DFT results

compound	space group	functional	resistivity times mean free path along worst axis [×10⁻¹⁶ Ω m²]
Sc3NbPd12	P4/mmm	r2SCAN	37.2
ErZnTl	P63/mmc	r2SCAN	31.4